Calculated properties

| crystal | system | theory | remark | result |
|---|---|---|---|---|
| clean α-Al2O3(0001) surface | Si atom (in Cl3Si; bonded to 3 Cl, and to O of the surface) of reacted SiCl4 (split into Cl3Si (on Al and O) and Cl (on Al)), coverage 0.73 per nm² | HSE06 ΔSCF on r²SCAN+rVV10 geometries | not checked against measurements; other products may be lower | Si 2p3/2 core-level shift with respect to Si bound to 4 Cl atoms in gaseous SiCl4 -1.31 eV |
| clean (110)-oriented RuAl surface | Si atom (in SiH; bonded to H, and to 2 Ru of the surface; one of 2 alike) of reacted Si2H6 (split into 2 × SiH (on Ru) and 4 × H (on Ru)), coverage 1.00 per nm² | PBEsol ΔSCF on r²SCAN+rVV10 geometries | not checked against measurements; other products may be lower | Si 2p3/2 core-level shift relative to Si bonded to 3 H and one Si in gas-phase Si2H6 after adding the work function of the adsorbate-free surface -2.52 eV |
| (0001) surface of β-Si3N4 with NH2 and NH coverages of 6.0 and 6.0 nm⁻² | Si atom (in Cl4Si2; bonded to 3 Cl and Si, and to N of the surface) of the adsorbed product of the step N-H* + N-Si(SiCl3)Cl2* → (N)2Si(SiCl3)Cl* + HCl (earlier: Si2Cl6 binds at N-H and loses Cl as HCl; SiCl3 = trichlorosilyl), coverage 0.67 per nm² | HSE06 ΔSCF on r²SCAN+rVV10 geometries | not checked against measurements; the product may have lower forms | Si 2p3/2 binding energy minus that of Si bonded to 3 Cl and Si in gaseous Si2Cl6 -3.12 eV |
| SiO2(101) (α-cristobalite, single SiOH: 4.9 nm⁻²) | Si atom (in SiH2; bonded to 2 H, and to O and Si of the surface) of reacted SiH2 (turned into H3OSi (with OH from the slab, on Si)), coverage 0.61 per nm² | r²SCAN ΔSCF on r²SCAN+rVV10 geometries | not checked against measurements; other products may be lower | Si 2p3/2 core-level shift with respect to Si bound to 2 H atoms in gaseous SiH2 -1.50 eV; initial-state contribution to the silicon 2p3/2 chemical shift from silicon with 2 bonded hydrogen neighbours in SiH2 vapour 0.08 eV; final-state term of ΔBE(Si 2p3/2) vs. gas-phase SiH2 (reference Si bonded to 2 H) -1.58 eV |